DFT results

According to LDA, Heusler LiAg2Sn has a density of states within about 0.2 eV of the Fermi level of 0.220 states/eV per atom and a mean Fermi velocity of 12.50 10⁵ m/s.

According to SCAN, C1 Ge3 Sn1 Ti3 (Cm) has a density of states within about 0.2 eV of the Fermi level of 0.525 states/eV per atom.

According to BLYP, the tantalum molybdenum carbide Ta4MoC5 (R-3m) ((10-10) in-plane biaxial strain of +1.5%) has a density of states within about 0.2 eV of the Fermi level of 0.377 states/eV per atom.

According to LDA, NbW (P4/mmm) (on the lattice of NbRu) has a density of states within about 0.2 eV of the Fermi level of 0.536 states/eV per atom and a mean Fermi velocity of 9.023 10⁵ m/s.

At the revPBE level, the Mn-Fe-Pt compound Mn2Fe5Pt (Amm2) shows a density of states within about 0.2 eV of the Fermi level of 1.058 states/eV per atom, a spin polarisation near the Fermi level of 29.94 % and a largest spin moment on one atom of 2.494 μB.

According to LDA, Au2 Ge1 S3 (Imm2) has a density of states within about 0.2 eV of the Fermi level of 0.257 states/eV per atom.

At the PBEsol level, the V-Zn compound V4Zn5 (I4/mmm) ((001)-plane biaxial strain: +1.6%, cell clamped out of plane) shows a density of states within about 0.2 eV of the Fermi level of 0.696 states/eV per atom, an energy relative to the unstrained cell of 5.109 meV/atom and a mean in-plane stress, positive in tension of 4.301 GPa.

According to r²SCAN+rVV10, the platinum silicide Pt2Si (P63/mmc) (P = 12 GPa) has a density of states within about 0.2 eV of the Fermi level of 0.385 states/eV per atom.